1. a-Ti54N36O10, melt-and-quench method: PBEsol (remark: one sample is partly crystalline; a learned potential made the glass) electronic density of states at the Fermi energy 0.51 states/(eV atom)
2. Ni (Fm-3m, no. 225), freestanding 1.84 nm thick membrane with (110) surface orientation, made, 15-layer slab: r2SCAN on rescaled PBEsol geometries N(EF) 1.22 states/(eV atom)
3. Au (Fm-3m, no. 225), freestanding 0.71 nm thick membrane with (111) surface orientation, made, 3 atomic layers thick, top surface covered by an ordered oxygen overlayer at 6.8 atoms nm⁻²: PBEsol on rescaled r2SCAN geometries (remark: partly reconstructed from the ideal cut) DOS(EF) normalised by the number of atoms in the conductor 0.340 states/(eV atom)
4. W2N (I4_1/amd, no. 141), free-standing [100] nanowire (d = 0.93 nm), modeled as a periodic W16N8 cell of 24 atoms: PBEsol on rescaled r2SCAN geometries N(EF) 0.486 states/(eV atom)
5. YAl (Cmcm, no. 63), random vacancies on the Al sublattice, 12% of Al sites, equivalent to 6.2 per 100 total lattice sites: r2SCAN on PBEsol geometries (remark: even the perfect host changes shape in PBEsol, so it may not keep this structure; many defects may have changed form on relaxing; a cell changed shape, which a film might not allow; not fully relaxed) N(EF) 0.85 states/(eV atom)
6. Al3Hf (I4/mmm, no. 139), freestanding 1.99 nm thick membrane with (001) surface orientation, made, D0₂₂ structure, 9 atomic layers, Al-terminated on both faces: PBEsol + non-self-consistent spin-orbit coupling on rescaled r2SCAN geometries N(EF) 0.383 states/(eV atom)
7. Ru2Al3 (I4/mmm, no. 139), free-standing [110] nanowire (d = 1.21 nm), modeled as a periodic Al22Ru15 cell of 37 atoms: PBEsol on rescaled r2SCAN geometries (remark: functionals differ widely on its moments) N(EF) 0.526 states/(eV atom)
8. Ta2N (P-3m1, no. 164), freestanding 0.7 nm thick membrane with (01-11) surface orientation, made, atomic layers: 9, termination: Ta on N (both surfaces), as-cut outer layer spacing: 0.18 Å: RPBE on rescaled r2SCAN geometries N(EF) 0.510 states/(eV atom)
9. amorphous Ti60W15N25, melt-quenched: PBEsol (remark: a learned potential made the glass) electronic density of states at the Fermi energy 0.78 states/(eV atom)
10. ScAl (Pm-3m, no. 221), free-standing [110] nanowire (d = 1.01 nm), modeled as a periodic Al10Sc10 cell of 20 atoms: PBEsol on rescaled r2SCAN geometries N(EF) 0.975 states/(eV atom)
11. Al2Sc (Fd-3m, no. 227), antisite mixing between the sublattices, degree of long-range order η = 0.01, 1 for perfect order, 0 for a random alloy: r2SCAN on PBEsol geometries (remark: the lattice partly rebuilt itself on relaxing; a cell changed shape, which a film might not allow) N(EF) 0.59 states/(eV atom), energy per atom relative to the perfect crystal 0.288 eV per atom
12. Cu (Fm-3m, no. 225), chlorine atoms randomly occupying copper lattice sites, defect-to-lattice-site ratio 5.8:100: PBEsol N(EF) 0.28 states/(eV atom)
13. Al3Ir (P6_3/mmc, no. 194), freestanding 1.2 nm thick membrane with (10-10) surface orientation, made, 10 atomic planes, top and bottom surfaces terminated by aluminum: PBEsol on rescaled r2SCAN geometries (remark: partly reconstructed from the ideal cut) N(EF) 0.347 states/(eV atom)
14. amorphous Ti45Si30C25, melt-quenched: PBEsol (remark: some light atoms bonded to each other; a learned potential made the glass) electronic density of states at the Fermi energy 0.52 states/(eV atom)
15. TiSi2 (Fddd, no. 70), zirconium atoms randomly occupying titanium lattice sites, 74% of Ti sites, equivalent to 24.8 per 100 total lattice sites: LDA on PBEsol geometries N(EF) 0.36 states/(eV atom)
16. TaN (Fm-3m, no. 225), freestanding 0.47 nm thick membrane with (110) surface orientation, made, 3-layer slab: PBEsol + non-self-consistent spin-orbit coupling on rescaled r2SCAN geometries (remark: functionals differ widely on its moments) N(EF) 0.571 states/(eV atom)
17. TaSi2 (P6_222, no. 180), freestanding 0.43 nm thick membrane with (10-11) surface orientation, made, 11 atomic layers, symmetric Si termination, as-cut d12 = 0.67 Å to the subsurface Si layer: RPBE on rescaled r2SCAN geometries (remark: functionals differ widely on its moments) N(EF) 0.568 states/(eV atom)
18. NiAl (Pm-3m), randomly placed In atoms on Al sites, 25.0 per 100 lattice sites, or 50% of the Al sites: r2SCAN on PBEsol geometries N(EF) 0.39 states/(eV atom)
19. NbAs (I4_1md, no. 109), freestanding 0.68 nm thick membrane with (112) surface orientation, made, 6 atomic layers thick, inequivalent surfaces, Nb-terminated top covered by an ordered chlorine overlayer at 3.2 atoms nm⁻²: r²SCAN (remark: magnetic here, unlike the bulk, perhaps spuriously; functionals differ widely on its moments) DOS(EF) normalised by the number of atoms in the conductor 0.223 states/(eV atom)
20. Ir (Fm-3m, no. 225), zinc atoms randomly occupying iridium lattice sites, defect-to-lattice-site ratio 5.8:100: PBEsol N(EF) 0.89 states/(eV atom)
21. RhAl (Pm-3m), randomly placed Mg atoms on Al sites, 6.1 per 100 lattice sites, or 12% of the Al sites: r2SCAN on PBEsol geometries N(EF) 0.12 states/(eV atom)
22. HfN (Fm-3m, no. 225), freestanding 0.65 nm thick membrane with (111) surface orientation, made, 5 atomic planes, top and bottom surfaces terminated by hafnium: PBEsol on rescaled r2SCAN geometries N(EF) 0.857 states/(eV atom)
23. Rh (Fm-3m, no. 225), silver atoms randomly occupying rhodium lattice sites, defect-to-lattice-site ratio 12.0:100: LDA on PBEsol geometries N(EF) 1.3 states/(eV atom)
24. PtAl (P213), free-standing 1.22 nm thick (100) film, 10 atomic layers, both faces Al/Pt-terminated and cut 0.92 Å above the next Al/Pt layer, with 4.2 N atoms/nm² adsorbed in an ordered layer on the top face: RPBE on rescaled r2SCAN geometries DOS(EF) normalised by the number of atoms in the conductor 0.211 states/(eV atom)